First-principles data

[RPBE//rev-vdW-DF2] decomposition of surface-bound MoBr2 to surface-bound MoBr and bromine adatom on Mo(111) (remark: the saddle is mainly another motion than the bond's breaking): reaction barrier measured from the adsorbed reactant = 0.39 eV